Calculated properties

formula	symmetry	theory	result
TiNbAuGa	Pmmm	DFT (r2SCAN)	unsigned quadrupole coupling constant (QCC) of Nb 36.7 MHz; max. NQR freq. (Nb) 5.98 MHz; electric field gradient (EFG) Vzz at gallium nuclei -7.46 ×10²¹ V/m²; Ga-site field-gradient asymmetry parameter 0.45; unsigned quadrupole coupling constant (QCC) of Ga 30.8 MHz; max. NQR freq. (Ga) 15.9 MHz
LiBa2AlSi2	Ibam	DFT (r2SCAN)	unsigned quadrupole coupling constant (QCC) of Ba 23.4 MHz; max. NQR freq. (Ba) 12.9 MHz; electric field gradient (EFG) Vzz at aluminum nuclei 0.80 ×10²¹ V/m²; Al-site field-gradient asymmetry parameter 0.77; unsigned quadrupole coupling constant (QCC) of Al 2.83 MHz; max. NQR freq. (Al) 0.777 MHz
CaZnAl	Imm2	DFT (r2SCAN)	unsigned quadrupole coupling constant (QCC) of Al 5.03 MHz; max. NQR freq. (Al) 1.51 MHz
CrNi4Ru	C2/m	DFT (r2SCAN)	unsigned quadrupole coupling constant (QCC) of Ru 25.2 MHz; max. NQR freq. (Ru) 6.97 MHz